DFT results

Within rev-vdW-DF2, the reaction Ir(EtCp)(chd)* → Ir(chd)* + (EtCp)* on Ir(111) precovered with 3.7 NH per nm² (1.61 nm² cell, chd: 1,3-cyclohexadiene) (remark: this method missed its lab check on clean surfaces' barriers; the layer has a lower arrangement that the search missed; the search may have missed a lower arrangement of the layer; DFT didn't follow the whole path; the saddle is mainly another motion than the bond's breaking) is found to have an ETS − EIS, with the adsorbed reactant as initial state of 1.14 eV.